Simulation summary

| Formula | Symmetry | Case | Functional | Surface energy γ [J m-2] |
|---|---|---|---|---|
| (01-15)-oriented rhombohedral aluminum monoxycarbide surface | R-3m, #166 | - | DFT-r2SCAN | 1.8 |
| (11-23)-oriented rhombohedral Cd4TeS3 surface | R3m, #160 | - | r²SCAN+rVV10 | 0.6 |
| (01-12)-oriented corundum-type thallium sesquioxide surface | - | - | DFT-r2SCAN | 0.9 |
| K2TeBr2Cl4 | I4/m | (123) surface | r²SCAN+rVV10 | 0.2 |
| (101)-oriented monoclinic Cd2Ge2As3P surface | C2, #5 | - | r²SCAN+rVV10 | 0.8 |
| (11-26)-oriented rhombohedral Bi3O3S surface | R-3, #148 | - | DFT-r2SCAN | 0.3 |
| (14-50)-oriented rhombohedral Bi6MoO12 surface | R-3, #148 | - | DFT-r2SCAN | 0.3 |
| (112)-oriented triclinic Sr2FeIrO6 surface | P-1, #2 | - | DFT-r2SCAN | 1.2 |